Computed values

## MnNiCu2 (100) surface (space group I4/mmm), 7.0 Å thick film
DFT (LDA) results
magnetization M: 1.06 μ_B/atom